- NiSi3P4 in I-42m, no. 121: r²SCAN EFG V_zz (Ni) -0.32 ×10²¹ V/m², EFG asymmetry parameter η at the Ni site 0.00, modulus of the nickel nuclear quadrupole coupling e²Qq/h 1.27 MHz, highest nuclear quadrupole resonance frequency of nickel 0.633 MHz, EFG V_zz (P) -6.75 ×10²¹ V/m², EFG asymmetry parameter η at the P site 0.10
- mückeite (BiCuNiS3): r²SCAN average electron effective mass 0.69 mₑ